{"formula": "InGaZnO4 with an amorphous structure", "case": "In atom (bonded to 5 O; 2.41 Å from the defect) at an O vacancy holding two H (charge +2; as one H on metal and a hydroxyl; the missing O was bonded to 2 Ga and 1 Zn; nearest metals Ga at 2.0 Å, Zn at 2.1 Å, Ga at 2.5 Å, Ga at 3.1 Å and In at 3.4 Å)", "xc": "r²SCAN", "remark": "such values missed their lab check, which had only other elements; a learned potential made the glass", "C_Q(¹¹⁵In) [MHz]": 192, "asymmetry parameter η of the electric field gradient tensor": 0.82}
{"formula": "amorphous In-Ga-Zn-O (In:Ga:Zn = 1:1:2)", "case": "In atom (bonded to 5 O at 2.03 to 2.27 Å), melt-quench model no. 2, without defects", "xc": "LAK on r2SCAN geometries", "remark": "such values missed their lab check, which had only other elements; a learned potential made the glass", "C_Q(¹¹⁵In) [MHz]": 306}
{"formula": "amorphous oxide of In and Ga in the atomic ratio 3:1", "case": "In atom (bonded to 6 O; 3.38 Å from the defect) at interstitial H (charge -1; as H on metal; nearest metals Ga at 1.7 Å, In at 1.7 Å, Ga at 2.6 Å, In at 2.9 Å and In at 3.4 Å)", "xc": "HSE06 on r2SCAN geometries", "remark": "such values missed their lab check, which had only other elements; a learned potential made the glass; usually not the lowest form at this charge; includes a lasting rearrangement of the glass; the sign means little, as η is near 1", "C_Q(¹¹⁵In) [MHz]": -101}
{"formula": "amorphous In-Zn oxide (In:Zn = 2:1)", "case": "In atom (bonded to 6 O; to 5 O without the defect; 3.90 Å from the defect) at an O vacancy (charge +2; the missing O was bonded to 4 In; nearest metals In at 2.0 Å, In at 2.1 Å, In at 2.3 Å, In at 2.6 Å and In at 3.4 Å)", "xc": "r²SCAN", "remark": "such values missed their lab check, which had only other elements; a learned potential made the glass", "C_Q(¹¹⁵In) [MHz]": 336, "asymmetry parameter η of the electric field gradient tensor": 0.46}
{"formula": "amorphous In-Ga-Zn-O (In:Ga:Zn = 2:1:2)", "case": "In atom (bonded to 5 O at 2.10 to 2.28 Å), melt-quench model no. 2, without defects", "xc": "r2SCAN with semicore states", "remark": "such values missed their lab check, which had only other elements; a learned potential made the glass", "C_Q(¹¹⁵In) [MHz]": -193}
{"formula": "amorphous In2O3", "case": "In atom (bonded to 5 O at 2.08 to 2.44 Å), defect-free, quenched sample 3", "xc": "r2SCAN with semicore states", "remark": "such values missed their lab check, which had only other elements; a learned potential made the glass", "C_Q(¹¹⁵In) [MHz]": -180}
{"formula": "amorphous In-Ga-Zn-O (In:Ga:Zn = 3:1:1)", "case": "In atom (bonded to 5 O; 3.23 Å from the defect) at an O vacancy holding one H (charge -1; as H on metal; the missing O was bonded to 2 In and 1 Zn; nearest metals Ga at 1.1 Å, Zn at 1.8 Å, Zn at 2.0 Å, In at 3.3 Å and Zn at 3.4 Å)", "xc": "HSE06 on r2SCAN geometries", "remark": "such values missed their lab check, which had only other elements; a learned potential made the glass; it may ionize in a larger cell; metals trap two of the electrons, and in HSE06 such forms are almost never as stable as charge +1", "C_Q(¹¹⁵In) [MHz]": 180}
{"formula": "amorphous In-Ga oxide (In:Ga = 1:1)", "case": "In atom (bonded to 5 O; 3.34 Å from the defect) at interstitial H (charge -1; as H on metal; nearest metals Ga at 1.7 Å, In at 2.0 Å, Ga at 3.3 Å, In at 3.3 Å and In at 3.4 Å)", "xc": "LAK on r2SCAN geometries", "remark": "such values missed their lab check, which had only other elements; a learned potential made the glass; usually not the lowest form at this charge", "C_Q(¹¹⁵In) [MHz]": -224}
{"formula": "amorphous In-Ga-Zn-O (In:Ga:Zn = 5:1:3)", "case": "In atom (bonded to 5 O and 1 H; to 6 O without the defect; 2.05 Å from the defect) at an O vacancy holding one H (charge +1; as H on metal; the missing O was bonded to 3 In and 1 Zn; nearest metals Zn at 1.8 Å, In at 2.2 Å, In at 2.3 Å, In at 2.5 Å and In at 3.6 Å)", "xc": "HSE06 on r2SCAN geometries", "remark": "such values missed their lab check, which had only other elements; a learned potential made the glass", "C_Q(¹¹⁵In) [MHz]": -241}
{"formula": "amorphous In-Ga-Zn-O (In:Ga:Zn = 3:1:2)", "case": "In atom (bonded to 6 O; 2.77 Å from the defect) at interstitial H (charge -1; as a hydroxyl; nearest metals In at 2.7 Å, In at 2.8 Å, In at 2.8 Å, Ga at 2.9 Å and Zn at 3.3 Å)", "xc": "LAK on r2SCAN geometries", "remark": "such values missed their lab check, which had only other elements; a learned potential made the glass; it may ionize in a larger cell; metals trap two of the electrons, and in HSE06 such forms are almost never as stable as charge +1", "C_Q(¹¹⁵In) [MHz]": 158}
{"formula": "amorphous In-Ga-Zn-O (In:Ga:Zn = 4:1:1)", "case": "In atom (bonded to 5 O; to 6 O without the defect; 2.36 Å from the defect) at an O vacancy (charge +2; the missing O was bonded to 3 In and 1 Zn; nearest metals In at 2.3 Å, In at 2.4 Å, In at 2.4 Å, Zn at 2.7 Å and Ga at 3.6 Å)", "xc": "HSE06 on r2SCAN geometries", "remark": "such values missed their lab check, which had only other elements; a learned potential made the glass; includes a lasting rearrangement of the glass", "C_Q(¹¹⁵In) [MHz]": -298}
{"formula": "amorphous In-Ga-Zn-O (In:Ga:Zn = 10:1:1)", "case": "In atom (bonded to 6 O; 3.71 Å from the defect) at interstitial H (charge -1; as H on metal; nearest metals In at 1.8 Å, In at 2.0 Å, Ga at 3.2 Å, In at 3.3 Å and Zn at 3.5 Å)", "xc": "r²SCAN", "remark": "such values missed their lab check, which had only other elements; a learned potential made the glass; usually not the lowest form at this charge; the sign means little, as η is near 1", "C_Q(¹¹⁵In) [MHz]": 236, "asymmetry parameter η of the electric field gradient tensor": 0.97}